## Al3 As3 In1 Sb1 [Ima2]
LAK results
conduction-band effective mass: 0.12 m_e

## wurtzite cadmium monosulfide, +6.75% shear strain between [11-20] and [0001]
r2SCAN results
conduction-band effective mass: 0.16 m_e
observed: unstrained CdS (wurtzite, P63mc): electron mass = 0.208 m_e

## Ba2 O6 Sc1 Ta1 [Pmm2], -3% biaxial strain in the (010) plane, other dimensions held
PBEsol results
remark: doubtful
conduction-band effective mass: 0.40 m_e

## germanium(II) fluoride (GeF₂) [Pnma], -0.75% biaxial strain in the (001) plane
LDA results
conduction-band effective mass: 1.00 m_e

## O8 Si3 Ti1 [C2]
PBE+rVV10L+U results
conduction-band effective mass: 5.71 m_e

## vacancy-ordered double perovskite Cs2SnCl6 [Fm-3m]
PBE results
conduction-band effective mass: 0.68 m_e

## aluminium antimonide (AlSb), +3% biaxial strain in the (001) plane
PW91 results
remark: doubtful: the result may have an error that comes from the set-up or the analysis
conduction-band effective mass: 0.32 m_e
observed: unstrained AlSb (F-43m): electron mass = 0.3 m_e (optical)

## TaNbO5 [I4mm], at 6 GPa
PBEsol results
conduction-band effective mass: 0.38 m_e

## In1 N3 Sc2 [P-3m1], at 3 GPa
PBE results
conduction-band effective mass: 0.52 m_e

## In3AlO6 [R3], +1.6% biaxial strain in the (0001) plane
revPBE results
conduction-band effective mass: 0.19 m_e

## Ge1 O4 Sn1 [P2₁/c], +1% biaxial strain in the (001) plane
revPBE+D3 results
conduction-band effective mass: 0.16 m_e

## Al2 La1 O6 Y1 [P4/mmm], +2.25% shear strain between [110] and [001]
r2SCAN results
conduction-band effective mass: 0.52 m_e

## geikielite (MgTiO3) [R-3], -2% biaxial strain in the (0001) plane
PBE results
remark: doubtful
conduction-band effective mass: 4.07 m_e

## Al2 In1 N4 Sc1 [I-4m2]
r2SCAN results
conduction-band effective mass: 0.53 m_e

## scheelite-type silver pertechnetate [I4₁/a], +3% uniaxial strain along [001], other dimensions held
r²SCAN+SOC results
conduction-band effective mass: 1.20 m_e

## Al1 N2 Sc1 [Pna2₁], -0.75% biaxial strain in the (100) plane
LDA results
conduction-band effective mass: 1.14 m_e

## Al4 As1 P3 [Amm2], +2.4% uniaxial strain along [010]
PBEsol results
remark: doubtful
conduction-band effective mass: 0.32 m_e

## orthorhombic zinc silicon nitride, at 5 GPa
r2SCAN results
conduction-band effective mass: 0.35 m_e

## O9 Pb3 Sn1 Zr2 [Amm2], on the lattice of Pb3Zr2TiO9
PBE+U results
conduction-band effective mass: 0.34 m_e

## Zn2SSe [P-4m2]
PBE results
conduction-band effective mass: 0.13 m_e

## Ag2 F5 Na3 [R-3m]
PBEsol results
conduction-band effective mass: 0.64 m_e

## ditantalum pentoxide (Ta₂O₅) [Cmmm], -1% biaxial strain in the (001) plane
PBEsol results
remark: doubtful
conduction-band effective mass: 0.39 m_e

## α-trizinc diphosphide, -2% uniaxial strain along [110]
PBE results
remark: doubtful: the gap is so narrow that the bands may be inverted
conduction-band effective mass: 0.15 m_e

## O24 V1 Zr11 [Pmm2], +3% biaxial strain in the (001) plane
PBE results
remark: doubtful: the gap is so narrow that the bands may be inverted
conduction-band effective mass: 3.02 m_e

## Mo1 S4 W1, freestanding sheet, +2% uniaxial strain in its plane, at right angles to a shortest lattice vector, other dimensions held
r2SCAN results
conduction-band effective mass: 0.35 m_e

## InGa3S4 [P3m1]
PBE+D3(BJ) results
conduction-band effective mass: 0.18 m_e

## HgPb2TeO6 [Fm-3m]
r2SCAN results
conduction-band effective mass: 0.27 m_e

## LaBiGa2O6 [I-42m]
r²SCAN+rVV10 results
conduction-band effective mass: 0.36 m_e

## wurtzite aluminium arsenide [P6₃mc]
PBEsol results
remark: doubtful
conduction-band effective mass: 0.31 m_e
observed: AlAs (zincblende, F-43m): electron mass = 0.35 m_e (300 K)

## Ge4 S1 Se2 Te1 [Pm], +4.5% uniaxial strain along [010]
rev-vdW-DF2 results
conduction-band effective mass: 0.22 m_e

## Ca2 F2 O1 [Cmmm], at 3 GPa
r2SCAN results
conduction-band effective mass: 0.66 m_e

## Al1 Ga2 In1 O6 [R3]
PBE+D3(BJ) results
conduction-band effective mass: 0.26 m_e